First-principles data

1. Mn3PtF8 (P-42m, #111): PET-OMat-S (machine-learned potential) average volume per atom 12.7 Å³ per atom
2. W3MoO12 (I4mm), -1% biaxial strain in the (001) plane: DFT (PBEsol) (001) out-of-plane strain 0.972 %